First-principles data

Within PBEsol, Y3Pt4As4 (Immm) (remark: without LO-TO splitting) is found to have a top zone-centre optical mode of 284 cm^-1.